A Zr-for-Y substitution complexed with a Ca-for-Y substitution in bixbyite Y₂O₃ (charge -1, spin 1/2, on the Y site with 6 O at a mean 2.28 Å and the Y site with 6 O at a mean 2.28 Å, about C1 symmetry, nucleus: Zr with 6 O at 2.14 to 2.29 Å, part of the defect and with the most spin) was studied in PBEsol on HSE06 geometries (remark: not checked against measurements), where its quadrupole coupling eQVzz/h of ⁹¹Zr equals -25.8 MHz.
the aqueous [SiO(C₇H₄O₃)(OH)₂]²⁻ ion (tetrahedral, singlet, ligand bound by 1 phenolic O; ligand, in any protonation state: salicylate) was studied in ωB97M-V/SMD//B3LYP-D4 with no outer waters, where its Wiberg bond order from Si to the ligand's phenolic O equals 0.59, its Wiberg bond order from Si to oxo equals 1.11, its lowest Wiberg bond order from Si to hydroxide equals 0.67 and its highest Wiberg bond order from Si to hydroxide equals 0.71.
the surface reaction cyclo[CH₂CH₂CH₂CH₂CH₂CH₂CH₂CH₂](ads) → cyclo[CH₂CH₂CH₂CH₂CH₂CH₂CH₂CH](ads) + H(ads) on Ir(100) was studied in harmonic transition-state theory on optB88-vdW//rev-vdW-DF2 (remark: the same calculation in rev-vdW-DF2 missed its lab check on barriers), where its log10 of the forward rate constant in s⁻¹ (200 °C) equals 8.0, its log10 of the forward rate constant in s⁻¹ (300 °C) equals 8.8, its log10 of the forward rate constant in s⁻¹ (400 °C) equals 9.4, its log10 of the backward rate constant in s⁻¹ (300 °C, per site at unit coverages) equals 6.5 and its log10 of the reaction probability per collision from the gas (300 °C) equals 0.0.
An O atom (of a hydroxyl; neighbours Ga at 1.84 Å (which has 4 O), Ga at 1.92 Å (5 O); H at 0.993 Å; 0.99 Å from the defect) at interstitial H (charge +1; as a hydroxyl; nearest metals Ga at 2.3 Å, Ga at 2.4 Å, Ga at 2.6 Å, Ga at 3.3 Å and Ga at 3.3 Å) in amorphous oxide of Ga and Zn in the atomic ratio 2:1 was studied in r2SCAN with a full core hole (remark: such values missed their lab check; a learned potential made the glass), where its shift of the onset of the O K-edge absorption (relative to the same atom without the defect) equals 1.14 eV and its shift of the centroid of the O K-edge absorption (relative to the same atom without the defect) equals 0.91 eV.
Interstitial Mn (Mnᵢ) diffusion in TiB₂ (P6/mmm) was studied in optB86b-vdW on r2SCAN geometries (remark: not checked against measurements), where its migration barrier (within the (001) plane) equals 0.38 eV and its upper bound on the migration barrier (in all three dimensions) equals 1.98 eV.
Within hybrid DFT (HSE06), Lu on Hf's site next to interstitial Cu in monoclinic HfO2 (P21/c) (charge +1, spin 1/2, about C1 symmetry, nucleus: O with 1 Cu at 1.90 Å, 2 Hf at 2.13 to 2.15 Å and 1 Lu at 2.28 Å, 1.9 Å from the atom with the most spin) is found to have a principal ¹⁷O hyperfine value (smallest in size) of -14.4 MHz, a principal ¹⁷O hyperfine value (middle in size) of -14.5 MHz, a principal ¹⁷O hyperfine value (largest in size) of -64.0 MHz and a core-polarization part of the isotropic ¹⁷O hyperfine coupling of 13.1 MHz.
Within rev-vdW-DF2, the elementary step SiCl₄* → SiCl₃* + Cl* on the Ni/Si-terminated NiSi(111) surface precovered by 1.3 iPr-amd nm⁻² (1.54 nm² cell, iPr-amd: N,N'-diisopropylacetamidinate) (remark: this method missed its lab check on clean surfaces' barriers; DFT didn't follow the whole path; the clean surface's cell may differ in width) is found to have an energy of the transition state less that on the clean surface, both relative to the gas of -0.07 eV.
Ta substituting for Si at the (114)[1-10] symmetric tilt grain boundary in C11b WSi2 (one solute atom per 0.82 nm²) was studied in RPBE (remark: not checked against measurements; the fracture surfaces are metastable), where its Rice-Wang change in the work of separation per solute atom (negative if embrittling) (solute at its most stable site on either fracture surface) equals -0.17 eV.
Within CCSD(T)//ωB97X-D3(BJ), the reaction WF₂Cl₄(g) + e⁻ → WFCl₄(g) + F⁻(g) (remark: not checked against measurements; some of this molecule's thresholds have a large triples correction) is found to have a thermochemical threshold energy at 0 K of 0.55 eV.
Within DFT (r2SCAN), near-interface V_Si in a SiO₂/Si₀.₇₅Ge₀.₂₅(001) stack (Si₀.₇₅Ge₀.₂₅ strained to Si) (d_int = 0.9 Å (in Si₀.₇₅Ge₀.₂₅, from interface #1)) (remark: one site in one model; the defect moves or rebonds away from this site; includes a wider rearrangement of the stack; the same calculation in HSE06 missed its lab check) is found to have a transition level above valence band of Si0.75Ge0.25 (0/-1) of 0.45 eV.
Within PBEsol ΔSCF on r2SCAN+rVV10 geometries, a surface Cu atom (bonded to H and 9 Cu, and to Si of the adsorbate; level with the adsorbate-free surface's top heavy atom; one of 2 alike) beside intact adsorbed SiH2(NMe2)2 on bare Cu(111) (coverage 1.14 per nm²) (remark: its lab check passed, but had no case like this) is found to have a core-level Cu 2p3/2 binding energy (from the Fermi level, calibrated to one measured line) of 933.36 eV and a core-level Cu 2p3/2 binding-energy shift (relative to the substrate's own line) of 0.55 eV.
Within HSE06 on r2SCAN+rVV10 geometries, the 180° domain wall on (010) in polar orthorhombic (Pca21) Hf0.75Zr0.25O2 (with the tetragonal pattern reversed and the polar layers in register, which is locally Pbca, cations ordered with one Zr in each 12-atom cell) (remark: not checked against measurements) is found to have a wall energy of -16.5 mJ/m².
Within PBEsol on r2SCAN geometries, Fe impurity in TaN (P6̄m2) (element-rich limits at μi = μi(pure element) or where a vacancy formation energy reaches zero, other compounds neglected) (remark: the same calculation in r2SCAN missed its lab check) is found to have an equilibrium activation energy of diffusion by Ta vacancies, from its most stable site (Ta-rich) of 6.54 eV and an equilibrium activation energy of diffusion by Ta vacancies, from its most stable site (N-rich) of 3.87 eV.
A Re-for-Si substitution in 4H-SiC (P6₃mc) (4H polytype, charge 0, spin 1/2, on the hexagonal site of Si, about Cs symmetry, nucleus: C with 3 Si at 1.88 Å and 1 Re at 2.00 Å, 2.0 Å from the atom with the most spin, mean of 3 alike) was studied in DD-PBE0 on HSE06 geometries (remark: a mean over unlike nuclei or directions), where its isotropic ¹³C hyperfine coupling a equals -12.5 MHz, its axial ¹³C hyperfine coupling b (A∥ = a + 2b) equals 1.64 MHz and its net spin on the atom (in its Voronoi cell) equals 0.022 electrons.
Within r2SCAN+rVV10//rev-vdW-DF2, an adlayer of atomic H on Al-terminated D023-ZrAl3(110) (1.47 nm² cell) (remark: not checked against measurements) is found to have a mean formation energy per adsorbate (0.7 per nm², against H2(g)) of -0.32 eV, a mean formation energy per adsorbate (4.1 per nm², against H2(g)) of -0.31 eV, a mean formation energy per adsorbate (6.1 per nm², against H2(g)) of -0.28 eV, a mean formation energy per adsorbate (8.2 per nm², against H2(g)) of -0.25 eV, a mean formation energy per adsorbate (12.2 per nm², against H2(g)) of -0.15 eV and a mean formation energy per adsorbate (20.4 per nm², against H2(g)) of -0.10 eV.
polar Pca2₁ Hf₀.₅Zr₀.₅O₂ with anion-site N at 3.12% and charge-compensating O vacancies at 1.56% of the O sites ((111) film, +2% biaxial strain, Hf₁₆Zr₁₆O₆₁N₂ SQS cell, homogeneous polarization switching via Pbcm with O crossing the cation planes) was studied in DFT (PBEsol) (remark: not checked against measurements), where its switching barrier equals 175.6 meV per formula unit, its energy of the reversed state relative to the start, with the dopants left in place equals 11.2 meV per formula unit and its spontaneous polarization (half the charge switched along c) equals 70.1 μC/cm².
Within ωB97M-V/SMD//B3LYP-D4, the oxidation of Ga(OH)₂(H₂O)-PH₂ (cluster representation of GaP) at its Ga–P bond by the aqueous H₂O₂/H₃O⁺ system (extra explicit H2O: 3, etchant: 1 M and preassociated, oxidation: multistep) (remark: this method missed its lab check; probably too high, as this functional overestimates saddles with a long O-O bond; includes the metal's uptake of water; the metal may hold too few waters) is found to have a Gibbs energy of the third transition state relative to the separated reactants (P-O forms, Ga-P breaks, O-O breaks and H transfer, 25 °C) of 66.9 kJ/mol.
Within RPBE//r2SCAN+rVV10, the etch step (*Si)2(*SiF)SiF → the surface without it + SiF2(g) (SiF2 leaving, with its neighbour's F; doped with P; P in place of a subsurface Si, two bonds from the site) on Si(100)-(2×1), with one F on each dimer atom (1.18 nm² cell) (remark: r2SCAN+rVV10 missed its lab check on desorption; a state is metallic, and so sensitive to the k-mesh; for the first to leave a perfect terrace; for very heavy doping, and the dopant's effect is uncertain by about 0.1 eV) is found to have a reaction energy (to the separated products) of 3.11 eV.
Within RPBE, vacancy-trapped boron in Fe (Im3̄m) (ferromagnetic state, B–Fe coordination number 14) is found to have a Bader charge of B of -0.60 e, a Bader volume of B of 10.7 Å³, a magnetic moment of B of 0.16 μB and a change in total magnetic moment from the perfect crystal of -0.5 μB.
Vacancy-mediated Sn diffusion in Ru₂Al₃ (I4/mmm) (starting from Sn_Ru + V_Ru, lowest-energy pair with Sn moved to the Al site) was studied in optB86b-vdW on r2SCAN geometries (remark: the same calculation in r2SCAN missed its lab check; an upper bound), where its activation energy of diffusion at a fixed vacancy concentration equals 2.88 eV.
Within HISS, H interstitial in 2:1:1 (In:Ga:Zn) amorphous In-Ga-Zn oxide (171-atom supercell, sample 4, EF at the CBM, referenced to ½H₂) (remark: a learned potential made the glass; the activation energy is too high, to judge by measurements) is found to have a lowest formation energy plus long-range migration barrier (charge +1) of 0.43 eV.
Within DFT (r2SCAN), H in an interstitial position complexed with an O-for-As substitution in cubic GaAs (N↑ − N↓ equivalent to 1 μB at q = +1 and 0 μB at q = 0, higher-lying local minimum at q = 0) (remark: one charge is never the lowest (negative U); it has rearranged away from the named sites; such energies were too low in their lab check) is found to have a vertical emission energy if radiative (electron capture at charge +1) of 0.14 eV and a vertical photoionization energy (hole release from charge +1) of 0.81 eV.
Within HISS, the Fe interstitial near the SiO₂/Si(001) interface (model 2) (1.5 Å into the Si from interface 1, bonded to 4 O at charge +2, bonded to 6 Si at charge -2, Fermi level at the VBM of Si, against bcc Fe) (remark: one site in one model; includes a wider rearrangement of the stack; the defect moves or rebonds away from this site; a hybrid's energy for a metal is a doubtful reference; not checked against measurements) is found to have a formation energy (charge 0) of 2.07 eV.
Within DFT (r2SCAN), an O atom (bonded to 2 In and 2 Zn; to 2 In and 1 Zn without the defect; 3.20 Å from the defect) at interstitial H (charge -1; as a hydroxyl; nearest metals Zn at 2.5 Å, Zn at 2.6 Å, Zn at 2.7 Å, Zn at 2.8 Å and Zn at 2.9 Å) in amorphous oxide of In and Zn in the atomic ratio 1:2 (remark: not checked against measurements; a learned potential made the glass; it may ionize in a larger cell; metals trap two of the electrons, and in HSE06 such forms are almost never as stable as charge +1; includes a lasting rearrangement of the glass; without the cell's charged background, about 0.2 eV higher per unit of positive charge; with the core hole its sign may differ) is found to have an initial-state O 1s binding-energy shift (relative to its element's mean in the defect-free film) of 0.51 eV and an initial-state O 1s binding-energy shift (relative to the same atom without the defect) of 0.49 eV.